Calculated properties

According to r²SCAN on r²SCAN+rVV10 geometries, an F atom (in F5Mo; bonded to Mo) of the adsorbed product of the step O-H* + MoF6 → O-MoF5* + HF on hydroxylated α-Al₂O₃(0001) (15.3 bridging OH/nm²) (areal coverage of 0.73 per square nanometer) (remark: the product may have lower forms) has a ground-state q_Bader(F) of -0.60 e.